DFT results

r²SCAN+rVV10+SOC run on AgZnIn2 (R-3m) finished: DOS near EF (about ±0.2 eV) = 0.303 states/eV per atom